With scalar-relativistic LDA, we obtain for the isolated neutral Pd–Os diatomic system (pair energy minus the sum of the isolated-atom energies, lowest state found) (remark: not checked against measurements; lacks spin-orbit coupling, which matters here) a V(r = 1.1 Å) of 147.4 eV, a V(r = 1.2 Å) of 89.33 eV, a V(r = 1.3 Å) of 53.61 eV, a V(r = 1.4 Å) of 31.72 eV, a V(r = 1.5 Å) of 18.19 eV and a V(r = 1.6 Å) of 9.697 eV.
With ωB97X-D3(BJ), we obtain for gaseous ReO2F⁺ (doublet, cation of: fluorodioxorhenium) a charge on the Re atom from Hirshfeld population analysis (HPA) of 1.25 e, a partial charge per O atom (Hirshfeld) of -0.09 e, a charge on the F atom from Hirshfeld population analysis (HPA) of -0.07 e, a Hirshfeld spin density on Re of 0.93, a Hirshfeld N_α − N_β for each O atom of 0.02 and a Hirshfeld spin density on F of 0.03.
With HSE06, we obtain for substitutional O at the N site in a freestanding β-ZrNCl monolayer (remark: a carrier spreads over the cell; such sites, shapes and spins missed their lab check) a μ_spin, net, at charge 0 of 1 μ_B, a shortest O–Zr bond length, charge state 0 of 2.17 Å and an atomic charge of O by Bader partitioning, total charge 0 of -1.39 e.
With r2SCAN+rVV10, we obtain for the band of the O-H stretch of hydrogen-bonded OH bonded to Si (the highest in wavenumber of 3 such; one mode per cell) at the reacting site before the step O-H* + HfCl4 → O-HfCl3* + HCl on amorphous SiO2 with a surface OH density of 4.1 nm⁻² (1.5 nm² surface cell) (remark: one small patch, and a learned potential made the glass) an average bond length for the stretching mode of 0.968 Å, a Cartesian spring constant between the bonded atoms along the internuclear axis of 46.8 eV/Å² and a hydrogen-bonded H···O separation of 2.03 Å.
Calculations on Ir_2 on β-Si3N4(10-10) (4.5 NH2 nm⁻² and 4.5 NH nm⁻²) with r2SCAN+rVV10 (remark: this method missed its lab check; reactions weren't searched for, so a lower one may exist) yield an energy difference E(surface bonds broken) − E(lowest intact form) of -1.01 eV.
Calculations on the gas-phase reaction SiH2I2 → SiHI2 + H with ωB97M-V//PBE0-D3(BJ) yield a ΔH_diss(298 K) of the bond of 365.2 kJ mol⁻¹, a ΔG_r at 298 K and 1 bar of 328 kJ mol⁻¹, a ΔG_r at 500 K and 1 bar of 302 kJ mol⁻¹ and a ΔG_r at 700 K and 1 bar of 276 kJ mol⁻¹.
With B2GP-PLYP-D3(BJ)//ωB97X-D3(BJ), we obtain for gaseous IrOBr3⁻ (doublet, anion of: tribromooxoiridium) (remark: spin-contaminated) a ΔE_elec (quartet − doublet) of 0.41 eV.
Calculations on the gas-phase dissociation SF3Br⁻ → SF3⁻ + Br with ωB97M-V//ωB97X-D3(BJ) (remark: not checked against measurements) yield a 0 K dissociation energy of 1.27 eV.
Calculations on a free-standing 0.47 nm diameter [110] nanowire of MoSi2 (I4/mmm) (6 atoms per repeat, as Mo2Si4, 300 K, current along the wire) with RPBE on rescaled r2SCAN geometries (remark: not checked against measurements; partly reconstructed from the ideal cut; functionals differ widely on its moments; its moments gain little, and may vanish with more k-points; very sensitive to the Fermi level) yield a conductance in the ballistic limit (Fermi energy shifted by -0.2 eV) of 2.95 G₀, a conductance in the ballistic limit (Fermi energy shifted by -0.1 eV) of 2.81 G₀, a conductance in the ballistic limit (Fermi energy shifted by +0.1 eV) of 1.13 G₀ and a conductance in the ballistic limit (Fermi energy shifted by +0.2 eV) of 1.25 G₀.
Calculations on interstitial Na in a-SiCN:H with 39 at.% H (mean of per-cell minimum-energy sites) with r2SCAN (remark: not checked against measurements; the glass is a bond-switching model; charge or spin leaves the guest in some cells) yield a (+/0) charge transition level above the VBM of 2.85 eV.
Calculations on a surface Zr atom (bonded to 6 O, and to Cl of the adsorbate; 1.4 Å below the adsorbate-free surface's top heavy atom; one of 2 alike) beside reacted AlCl3 (split into AlCl2 (on O and Zr) and Cl (on Zr)) on clean m-ZrO2(-111) (at a coverage of 0.75/nm²) with HSE06 ΔSCF on r2SCAN+rVV10 geometries (remark: its lab check passed, but had no case like this; other products may be lower; less sure for a transition metal in a compound) yield a Zr 3d5/2 core-level shift with respect to the substrate line of 0.02 eV.
Calculations on AlCl3 adsorbed on bare Ir(111) (coverage 0.98 per nm², intact) with rev-vdW-DF2 yield a min. d(Al–Ir), adsorbate Al to surface Ir of 2.45 Å.
With scalar-relativistic Hartree-Fock, we obtain for the isolated neutral Cu–Ag diatomic system (pair energy minus the sum of the isolated-atom energies, lowest state found) (remark: not checked against measurements) a V(r = 1.3 Å) of 39.82 eV, a V(r = 1.4 Å) of 25.73 eV, a V(r = 1.5 Å) of 16.47 eV, a V(r = 1.6 Å) of 10.42 eV, a V(r = 1.8 Å) of 3.966 eV and a V(r = 2 Å) of 1.261 eV.
With PBE0-D3(BJ)//ωB97X-D3(BJ), we obtain for the gas-phase dissociative ionization e⁻ + TaCl4(NMe2) → TaCl4⁺ + NMe2 + 2 e⁻ (remark: not checked against measurements) a 0 K thermochemical threshold energy of 10.29 eV.
With ωB97X-D3(BJ), we obtain for gaseous BaCl2 (name: barium dichloride) a charge on the Ba atom from Hirshfeld population analysis (HPA) of 0.95 e and a partial charge per Cl atom (Hirshfeld) of -0.48 e.
With DD-PBE0, we obtain for O interstitial in amorphous In-Ga-Zn-O (In:Ga:Zn = 1:3:6) (remark: a learned potential made the glass; not checked against measurements, and a related check on crystals missed) a spread (1σ) of the 0/-2 defect transition level over sites of 0.12 eV and a site-to-site standard deviation of the charge transition level ε(0/-2) relative to the VBM of 0.22 eV.
Calculations on L12 LaSn3 with RPBE + Boltzmann transport (remark: the same calculation in r2SCAN missed its lab check; the lattice has imaginary phonons at 295 K in one or more functionals) yield an electron mean free path at 295 K, ρλ/ρ_ph of 4.13 nm and a current-weighted electron MFP at 295 K of 4.60 nm.
Calculations on the point defect Ta_{Si} in diamond cubic Si (ground-state structure at each charge state q) with DD-r2SCAN yield a (0/-) charge transition level above the VBM of 0.70 eV, a linear pressure coefficient of ε(0/-1) − E_VBM of -3 meV/GPa and a d(E_C − E_T)/dp, 0/-1 level of -14 meV/GPa. As measured, Si (Fd-3m) has a defect level below the conduction band of 0.22 eV (for Ta, acceptor).
With r2SCAN ΔSCF, we obtain for a metal with a share of the trapped electrons at an O vacancy holding one H (charge -1; with two electrons trapped on metals) in amorphous In-Ga-Zn oxide (In:Ga:Zn = 2:3:1) (remark: not checked against measurements; a learned potential made the glass; without the cell's charged background, about 0.2 eV higher per unit of positive charge; most sites may ionize in a larger cell; most sites are probably less stable than at charge +1) a Ga 2p core-level shift (CLS) averaged over 5 Ga sites and referenced to the mean Ga binding energy in the defect-free film of -0.79 eV, a minimum Ga 2p core-level binding-energy shift over 5 Ga sites (relative to the Ga mean in the defect-free film) of -0.98 eV and a shift in Ga 2p core-electron binding energy (ΔCEBE) from the Ga average of the film without defects, maximum of 5 gallium sites of -0.49 eV.
With r2SCAN-D4//ωB97X-D3(BJ), we obtain for the gas-phase dissociative electron attachment e⁻ + Si(OEt) → Si⁻ + OEt (remark: not checked against measurements; a structure keeps a stray imaginary mode) a 0 K thermochemical threshold energy of 2.83 eV.
Calculations on the isolated neutral C–W diatomic system (energy: CM frame, scattering: classical, potential: repulsive part, state: lowest found) with scalar-relativistic ωB97M-V (remark: not checked against measurements) yield an elastic momentum-transfer cross section Q_m at 100 eV of 2.57 Å², an elastic momentum-transfer cross section Q_m at 300 eV of 1.58 Å², an elastic momentum-transfer cross section Q_m at 1000 eV of 0.788 Å² and an elastic momentum-transfer cross section Q_m at 3000 eV of 0.369 Å².
With LAK on r2SCAN geometries, we obtain for the F-43m phase of SiGe with Al-for-Ge substitution at 6.25% of the Ge positions (doping level 1.5×10²¹ cm⁻³) (non-SOC calculation, ordered alloy host at its undoped r2SCAN lattice constants, periodic neutral impurity array) (remark: not checked against measurements) a conduction band energy at the L point with respect to the CBM in the pristine host of 0.450 eV and a change with doping in the height of the L valley above the conduction band edge of 0.068 eV.
Calculations on atomic Cu adsorbed on Al-terminated θ-CuAl2(001) precovered with 8.2 Cl per nm² (supercell area of 1.46 nm²) with r2SCAN+rVV10//rev-vdW-DF2 (remark: the same calculation in rev-vdW-DF2 missed its lab check on clean surfaces; the surface itself rearranges; an adsorbed atom has sunk below the surface) yield a formation energy relative to Cu(s) of -0.31 eV and a coverage-induced change in adsorption energy from the clean surface (positive if weaker) of -0.71 eV.
With transition-state theory on r2SCAN+rVV10 (no better than guessing on published processes), we obtain for the initial uptake of tricarbonyl(trimethylenemethane)ruthenium after the inhibitor trimethoxy(propyl)silane (100 Pa; a full layer wherever it stays) on clean Ru(0001) surface versus an a-HfO2 surface with 6.7 OH groups per nm² (precursor pressure at the surface 10 Pa) (remark: this method missed its lab check on sticking probabilities; first steps on ideal surfaces, not a film's selectivity; one patch of a glass that a learned potential made; this approach missed its lab check on selectivity; uptake on Ru(0001) may be too high) a log10 of the uptake selectivity for Ru(0001) over HfO2 (ratio of rates) at 150 °C of 14.7.
With G₀W₀@r2SCAN + r2SCAN relaxation energies, we obtain for interstitial Ti in wurtzite GaN (P63mc) (remark: a lower state may be missing; less sure for a partly filled d or f shell; an unsure finite-size correction; the host's gap may be too narrow; not converged with the cell's size; not checked against measurements) a (4+/3+) charge transition level above the VBM of 0.88 eV.
Calculations on an O atom (neighbours Zn at 1.95 Å (which has 4 O), Zn at 2.04 Å (5 O), In at 2.15 Å (5 O), In at 2.24 Å (4 O); 2.93 Å from the defect) at an O vacancy holding one H (charge -1; as H on metal; the missing O was bonded to 3 In; nearest metals In at 2.1 Å, In at 2.1 Å, In at 2.3 Å, In at 3.5 Å and Zn at 3.5 Å) in amorphous InZnO_x (In/Zn = 1/5) with HSE06 on r2SCAN geometries (remark: such values missed their lab check; a learned potential made the glass; it may ionize in a larger cell; metals trap two of the electrons, and in HSE06 such forms are almost never as stable as charge +1; the sign means little, as η is near 1) yield a ¹⁷O quadrupole coupling constant (C_Q) of 1.68 MHz and a η (EFG) of 0.91.
With scalar-relativistic r2SCAN, we obtain for an isolated neutral Ru–Ru atom pair (pair energy minus the sum of the isolated-atom energies, lowest state found) (remark: not checked against measurements) a V(r = 1.3 Å) of 36.26 eV, a V(r = 1.4 Å) of 19.37 eV, a V(r = 1.5 Å) of 9.301 eV, a V(r = 1.6 Å) of 3.488 eV, a V(r = 1.8 Å) of -1.249 eV and a V(r = 2 Å) of -2.641 eV.
Calculations on yttrium-doped wurtzite Al0.83Sc0.17N (8.33% of cation sites) (zero stress, single Al36Sc8Y4N48 SQS, monodomain state) with r2SCAN (remark: the same calculation in r2SCAN+rVV10 missed its lab check) yield a piezo coefficient d33 of 13.5 pm/V, a piezo coefficient d31 of -5.2 pm/V, a piezo coefficient d15 of -3.1 pm/V and a d33,f (clamped film, along c) of 8.34 pm/V.
Calculations on HfO2 in space group Pca2₁ (No. 29) ((101)-oriented film, 0% biaxial strain) with PBEsol (remark: not checked against measurements) yield an a-axis length of 5.228 Å, a b-axis lattice parameter of 5.018 Å and a c-axis length of 5.041 Å.
Calculations on gaseous Si(OMe)3(Me-amd) (Me-amd: N,N'-dimethylacetamidinato) with PBE0-D3(BJ) yield a dipole moment μ of 2.62 D, an E_HOMO of -6.26 eV, a calculated E_gap (HOMO-LUMO) of 5.95 eV, a vibrational zero-point energy of 687.1 kJ mol⁻¹, a S° at T = 298 K of 579 J/(mol K) and a harmonic frequency of the mode with the highest IR intensity of 1732 cm^-1.
With r2SCAN, we obtain for interstitial P in bixbyite In2O3 (Ia-3) a d_min(P–O), q = +5 of 1.54 Å and a d_min(P–O), q = +3 of 1.61 Å.
With rev-vdW-DF2//r2SCAN+rVV10, we obtain for Mo(CO)6 adsorbed on a full inhibitor layer of trimethylamine (bound by NMe3 → C3H8N* + ½ H2; 3.4 per nm²) on W (110), bare (surface cell area 1.48 nm²) (remark: not checked against measurements) an energy of molecular adsorption, with negative values meaning bound of -0.40 eV.